Computed values

r²SCAN predicts that tetragonal Cu4Au4In [No. 87] has a L* of 82, an a* of 7, a b* (CIELAB color) of 4 and a CIELAB chroma C* of 8.
r²SCAN predicts that tetragonal DyMgSn [No. 139] has a L* of 73, an a* of -2, a b* (CIELAB color) of 2 and a CIELAB chroma C* of 3.
r²SCAN predicts that tetragonal SrRu2Sn2B [No. 123] has a L* of 70, an a* of 2, a b* (CIELAB color) of -3 and a CIELAB chroma C* of 3.
r²SCAN predicts that monoclinic Au4GaBi [No. 12] has a L* of 85, an a* of 1, a b* (CIELAB color) of 1 and a CIELAB chroma C* of 2.
r²SCAN predicts that rhombohedral SrLa2Pd9 [No. 166] has a L* of 78, an a* of 3, a b* (CIELAB color) of 4 and a CIELAB chroma C* of 5.
r²SCAN gives orthorhombic Sc6RuPd5 [No. 65] a L* of 70, an a* of 4, a b* (CIELAB color) of 8 and a CIELAB chroma C* of 9.
r²SCAN predicts that MgHfNiCu [F-43m] has a L* of 71, an a* of 3, a b* (CIELAB color) of 1 and a CIELAB chroma C* of 3.
r²SCAN gives monoclinic Ca2Y3S6 [No. 12] a L* of 41, an a* of -2, a b* (CIELAB color) of -8 and a CIELAB chroma C* of 9.
r²SCAN predicts that tetragonal Zr2WRu5B2 [No. 127] has a L* of 80, an a* of 1, a b* (CIELAB color) of 1 and a CIELAB chroma C* of 2.
r²SCAN gives HfGa [Pbcm] a L* of 77, an a* of 1, a b* (CIELAB color) of 3 and a CIELAB chroma C* of 4.
r²SCAN gives tetragonal MgTa4Ru5 [No. 123] a L* of 77, an a* of -3, a b* (CIELAB color) of -2 and a CIELAB chroma C* of 4.
r²SCAN predicts that monoclinic Au8Zn2Sn [No. 12] has a L* of 88, an a* of 0.00, a b* (CIELAB color) of 5 and a CIELAB chroma C* of 5.
r²SCAN gives tetragonal CaPt3P [No. 107] a L* of 77, an a* of 8, a b* (CIELAB color) of 0.00 and a CIELAB chroma C* of 8.
r²SCAN predicts that hexagonal PdGe [No. 194] has a L* of 82, an a* of -1, a b* (CIELAB color) of 2 and a CIELAB chroma C* of 2.
r²SCAN+rVV10 gives tetragonal Hg2TeS [No. 122] a L* of 66, an a* of -1, a b* (CIELAB color) of 5 and a CIELAB chroma C* of 5.
r²SCAN gives V3Cr2Pd [P4/mmm] a L* of 79, an a* of 0.00, a b* (CIELAB color) of -3 and a CIELAB chroma C* of 3.